First-principles data

harmonic transition-state theory on optB88-vdW//rev-vdW-DF2 gives the bond-breaking step IrF6* → IrF5* + fluorine adatom on iridium (111) with a preadsorbed C2H5 density of 4.8 nm⁻² (1.03 nm² cell) (remark: the same calculation in rev-vdW-DF2 missed its lab check on clean surfaces' barriers; may be too fast, as any rise to the separated fragments isn't counted) a log10 of the forward rate coefficient in s⁻¹ at 200 °C of 5.1, a log10 of the forward rate coefficient in s⁻¹ at 300 °C of 6.4, a log10 of the forward rate coefficient in s⁻¹ at 400 °C of 7.3 and a decadic logarithm of the reactive sticking coefficient at 300 °C in the absence of blocking by the layer of 0.0.
r²SCAN ΔSCF on r²SCAN+rVV10 geometries gives a surface Hf atom (bonded to 5 O and F, and to F of the adsorbate; 3.1 Å below the adsorbate-free surface's top heavy atom) beside intact adsorbed BF3 on am-HfO2 with a surface F concentration of 6.7 at./nm² (coverage 0.84 per nm²) (remark: its lab check passed, but had no case like this; one small patch, and a learned potential made the glass; the surface is metastable, as it has a lower form; less sure for a transition metal in a compound) a hafnium 4f7/2 core-electron binding energy shift (ΔCEBE) from the same level in the substrate of 0.91 eV, an initial-state term of ΔEB(Hf 4f7/2) relative to the substrate line of 0.74 eV and a core-hole screening contribution to the Hf 4f7/2 BE shift relative to the substrate signal of 0.17 eV.
HISS gives a magnesium-for-titanium substitution (Mg_Ti) in tetragonal strontium titanium trioxide (net spin 0 μB at charge 0 and 1 μB at charge -1, in a metastable form at charge -1) (remark: one charge is never the lowest (negative U); one vibration describes it poorly; depends on the cell's size; may include a distortion of the host itself; such values missed their lab check) a 1D effective phonon energy ħΩ, charge 0, 0/-1 CCD of 72 meV and a 1D effective phonon energy ħΩ, charge -1, 0/-1 CCD of 33 meV.
rev-vdW-DF2 gives RuF adsorbed on Ru/Si-terminated CsCl-type RuSi(110) precovered with 14.4 Ru per nm² (0.97 nm² cell) (remark: the surface itself rearranges; the program warned about an electronic state) a shortest Ru-Ru bond length at the adsorbate/surface interface of 2.48 Å and a r(Ru–F) within the adsorbate of 1.85 Å.
r²SCAN on HSE06 geometries predicts that Co on Hf's site in HfZrO4 (space group Pc) (polar orthorhombic phase, Hf and Zr in alternate (001) planes, charge -1, spin 2, about C1 symmetry, nucleus: Co with 6 O at 1.86 to 2.22 Å, part of the defect and with the most spin) (remark: transition-metal guests' couplings missed their lab check; the orbital term is left out, and may be large; in a test radical the isotropic part was over 25% off the all-electron value) has a ⁵⁹Co isotropic hyperfine parameter a of -133 MHz and a ⁵⁹Co dipolar hyperfine term A_dip (A∥ = A_iso + 2A_dip) of 41.7 MHz.
r²SCAN+rVV10 predicts that one H2 molecule in a-Sc2O3 (at one cell's lowest site, centred 2.25 Å from the nearest atom of the undisturbed glass, closest contact H to O 2.06 Å) (remark: not checked against measurements; a learned potential made the glass; for the intact gas, which may also react with the glass) has a dissolution energy (referenced to the free gas, negative if favorable) of 0.10 eV and a zero-point vibrational energy (ZPVE) correction to the solution energy of 0.16 eV.
rev-vdW-DF2 predicts that the band of the twist of CH2 bonded to C and N (mixed with the wag of CH2 bonded to C and N; 4 modes per cell) at the reacting site after the step Hf(NEtMe)4 → Hf(NEtMe)3* + NEtMe* on clean Si(100)-p(2×2) with buckled dimers (1.2 nm² cell) (remark: not checked against measurements; the product may have lower forms) has a per-cell infrared absorption intensity for light polarized normal to the surface of 1.6 km/mol.
RPBE predicts that interstitial F at the coincidence interface of Si-terminated NiSi2(111) with O-terminated α-quartz SiO2(0001) (one solute atom per 0.88 nm², matched at 7:4 surface cells, rotated by 19.1°, SiO2 strained by 2.4% and 2.4%) (remark: the same calculation in r2SCAN missed its lab check; an idealized interface, with no sites tried inside the SiO2; the partner has distorted; the conductor would break within itself first; the bare oxygen-rich face may have a lower form) has a change in Griffith work of interfacial separation per solute atom (Rice-Wang, negative if embrittling), solute on the NiSi2 fracture surface of -0.11 eV.
r2SCAN meta-GGA gives a fluorine–magnesium defect pair (F_O–Mg_Si) in alpha-quartz silicon(IV) oxide (net spin 1 μB at charge 0 and 0 μB at charge -1) a ΔQ in the one-dimensional configuration coordinate diagram (0/-1) of 2.91 amu^½ Å and a largest single-atom relaxation between charge states 0 and -1 of 0.29 Å.
PBEsol on r²SCAN+rVV10 geometries predicts that (W, N) co-doped rutile TiO2 with 1 W replacing Ti and 2 N replacing O in 16 formula units (lowest arrangement found, stress-free, space group Fmm2, the ideal rutile cell's axes a ≤ b) (remark: this method missed its lab check) has an ε∞,aa of 7.71, a bb component of the electronic dielectric tensor of 7.71 and a high-frequency relative permittivity parallel to the c axis of 9.04.
r2SCAN meta-GGA predicts that a single absorbed water molecule (intact H₂O or 2 OH) in bulk amorphous Ga-Zn oxide, Ga:Zn = 5:1 (at a site beside a void where it rests at charge 0 as a whole molecule, with O bonded to Ga at 1.96 Å, Fermi level at the conduction band minimum, against water vapour) (remark: a learned potential made the glass; not checked against measurements, and a related check on crystals missed; without dispersion; one site in one model) has a defect formation energy E^f[X^q] for q = 0 of -1.32 eV.
r²SCAN ΔSCF gives the metal atom (of those within 4 Å) whose 1s level changes most at an O vacancy (charge +2) in a-In–Ga–Zn–O with cation ratio In:Ga:Zn = 1:4:1 (remark: not checked against measurements; a learned potential made the glass; without the cell's charged background, about 0.2 eV higher per unit of positive charge; some sites include a lasting rearrangement of the glass) an average In 3d chemical shift at 5 indium sites from the mean indium binding energy in the defect-free film of 0.29 eV, an In 3d BE shift vs. the defect-free film's In mean (lowest of 5 In sites) of -0.09 eV and an In 3d chemical shift with respect to the average In 3d binding energy in the defect-free film, highest of 5 sites where that atom is indium of 0.70 eV.
r²SCAN on HSE06 geometries gives a gold-for-gallium substitution (Au_Ga) in zinc-blende gallium monoarsenide (charge +1, spin 3/2, about C3v symmetry, nucleus: Au with 4 As at 2.51 to 2.53 Å, part of the defect and with the most spin) (remark: transition-metal guests' couplings missed their lab check; the ground state is unsure; the orbital term is left out, and may be large) an A_iso(¹⁹⁷Au) of -41.0 MHz and a gold-197 anisotropic hf parameter b (A∥ = a + 2b) of 1.18 MHz.
rev-vdW-DF2 gives an ordered monolayer of the phosphonic acid C4H11O3P (R-PO(OH)2 → RPO3H* + H*, R = butyl, H* on a surface anion) on bare α-Al2O3(1-102) (2.74 molecules per nm², 2 per cell) (remark: this kind of calculation missed its lab check; protons moved, so the layer isn't quite the equation's product) an adlayer thickness from the outermost atom of the uncoated surface to that of the adsorbates, disregarding hydrogen of 5.1 Å.
HSE06 ΔSCF on r²SCAN+rVV10 geometries predicts that an N atom (in C8H24N4Ta; bonded to 2 C and Ta; N-C 1.45 Å, N-Ta 2.05 Å) of the adsorbed product of the step Ta(NMe2)5 → Ta(NMe2)4* + NMe2* on clean a-InGaZnO4 slab (coverage 0.86 per nm²) (remark: not checked against measurements; one small patch, and a learned potential made the glass; the product may have lower forms) has a N 1s core-level shift referenced to N with 2 C neighbours and one Ta neighbour in Ta(NMe2)5 vapour, averaged over 5 such atoms of 0.74 eV.
RPBE//r²SCAN+rVV10 predicts that the reaction N2H4 → NH2* + NH2* (dissociative adsorption) on unpassivated Pd(111) surface (1.05 nm² cell) (remark: r2SCAN+rVV10 missed its lab check on barriers; its electronic state is in doubt) has an activation barrier relative to the adsorbed state of 1.02 eV, a transition state energy with respect to the isolated reactants of 0.52 eV and a reverse barrier of 1.42 eV.